DFT results

Compound	Case	Method	Remark	Electronic energy of the quartet relative to the doublet [eV]
gaseous Co(OAc)3⁺	doublet, cation of: tris(acetato)cobalt	ωB97M-V//ωB97X-D3(BJ)	-	0.51
gaseous Pd(OH)(hfac)⁺	doublet, cation of: (hexafluoroacetylacetonato)(hydroxo)palladium	ωB97M-V//ωB97X-D3(BJ)	-	0.50
gaseous PdF(hfac)⁺	doublet, cation of: fluoro(hexafluoroacetylacetonato)palladium	PBE0-D3(BJ)//ωB97X-D3(BJ)	-	0.39
gaseous Fe(CO)3(py)⁻	doublet, anion of: tricarbonyl(pyridine)iron	ωB97M-V//ωB97X-D3(BJ)	spin-contaminated	0.28